Computed values

M05 run on Ca6Si2NF (space group Fm-3m) finished: computed Eg (direct) = 1.074 eV
HSE06+D3(BJ) run on C7H8N4Se (space group P2_1) finished: heat of formation = -0.02 eV atom⁻¹